- rhombohedral Cu4IrZn2 (R3m): r²SCAN density of electronic states g(E) within roughly 0.2 eV on either side of the Fermi level 0.417 states/eV per atom
- Zr2SSe3 (Cm): LDA density of electronic states g(E) within roughly 0.2 eV on either side of the Fermi level 0.449 states/eV per atom
- In4AlSb5 (R-3m): r²SCAN density of electronic states g(E) within roughly 0.2 eV on either side of the Fermi level 0.585 states/eV per atom
- cubic CmO2 (Fm-3m), -1.5% (111) biaxial strain: PBEsol+SOC (remark: doubtful) density of electronic states g(E) within roughly 0.2 eV on either side of the Fermi level 0.574 states/eV per atom
- Hf3ZrC2 (Pm): WC density of electronic states g(E) within roughly 0.2 eV on either side of the Fermi level 0.540 states/eV per atom
- RbTiBr3 (P63/mmc): rev-vdW-DF2 density of electronic states g(E) within roughly 0.2 eV on either side of the Fermi level 0.562 states/eV per atom, DOS spin polarization near EF 77.62 %, largest on-site spin moment 1.046 μB
- tetragonal Hf4PdPt (P4/mmm), -1.5% (001) biaxial strain: GGA-PBEsol density of electronic states g(E) within roughly 0.2 eV on either side of the Fermi level 0.561 states/eV per atom, energy relative to the unstrained structure 4.820 meV atom⁻¹, mean in-plane stress (negative in compression) -2.591 GPa
- trigonal Cu5Pt2Rh (P3m1): r2SCAN-L density of electronic states g(E) within roughly 0.2 eV on either side of the Fermi level 0.603 states/eV per atom